According to r2SCAN, a Cu2CdSnTe3Se(100) slab (space group Cm, No. 8) (remark: may be polar) has a γ_surf of 0.4 J/m^2.

According to HSE06, Ti15OsS32 (space group Cm) has a computed band gap E_g of 0.4 eV.

According to the study of adsorption in HSE06 (starting from r2SCAN's structures), the (100) surface of VBO4 (space group I-4) has an energy of adsorption of OH from the Heyd–Scuseria–Ernzerhof (HSE06) functional of 2.50 eV.

At the GW (G0W0@r2SCAN) level, LaGeS3 (space group P21/c, No. 14) (start: r²SCAN) shows a computed band gap E_g of 3.5 eV.

According to r2SCAN0, Ba3YMg8(PO4)8 (space group P-3, No. 147) has a computed band gap E_g of 1.2 eV.

According to r2SCAN, B2 LiMg has a volume of 20 Å3/atom.

According to HSE06, GaSiO3 (space group P-31m, No. 162) has a computed minimum direct energy gap of 5.49 eV.

According to r2SCAN, the (100) surface of Nb4CoSi (space group P4/mcc) (no spin) has a work function φ of 4.3 eV.

At the r2SCAN level, RbZnCl3 (space group P21) shows a volume of 33 Å3/atom.

According to r2SCAN+rVV10, RbCuTe2 (space group P21/c, No. 14) has a net spin moment of 0.0 μB/atom.

According to HSE06, CaAl2Se2S2 (space group Fddd, No. 70) has a formation energy of -1.5 eV/atom.

At the r2SCAN level, Co2PdPt3 (space group P4/mmm, No. 123) shows a B_0 of 230 GPa.

At the r2SCAN level, LaAl3O6 (space group C2/c, No. 15) shows a mass density of 4.02 g/cm³, an E_hull (compound itself excluded from the hull) of 103 meV atom⁻¹ and a cohesive energy (E_coh) of 6.53 eV/atom.

At the HSE06 level, Sr5Zn6As8 (space group C2/m, No. 12) shows a computed minimum direct energy gap of 0.57 eV and a computed band gap in the presence of spin-orbit coupling of 0.54 eV.

At the r2SCAN level, SbN (space group Fm-3m, No. 225) (spin-unpolarized) shows a formation energy of 1.0 eV/atom.

According to HSE06, as a correction to r2SCAN+rVV10, a rock-salt PbSe(100) slab (space group Fm-3m, No. 225) has a HSE06 ionization potential of 4.50 eV and a HSE06 electron affinity of the most stable surface of 3.75 eV. In experiments on PbSe (Fm-3m), the electron affinity is 4.2 eV.